Calculated properties

compound; space group; case; method; density of states within about 0.4 eV of the Fermi level [states/eV per atom]
Al2ZnY8; P-1, No. 2; Lu_Y (next to 2 Al, 10 Y and 1 Zn), 1/24 substitution; DFT (r2SCAN); 0.957
AgPdSrSi2; I-4m2, No. 119; Ba_Sr, 1/5 substitution; MGGAC; 0.407